Calculated properties

Formula  Case  Theory  Remark  Energy barrier to polarisation reversal, ΔEb [meV per formula unit]
Sr,Ta-codoped polar orthorhombic ZrO2 (Pca2₁) with 6.25% Sr and 12.5% Ta on the cation sites  mechanically free, single SQS configuration Zr26Ta4Sr2O64, uniform polarization flip, spacer layers turn polar and polar layers turn into spacers  r²SCAN  not checked against measurements; another path to the same state is lower  36.2
wurtzite AlN with Be on 25% of the cation sites and Ge on 25% of the cation sites  stress-free, one quasi-random Al24Be12Ge12N48 cell, lowest unconstrained path found for polarization reversal in 48 formula units  LDA  not checked against measurements  94.8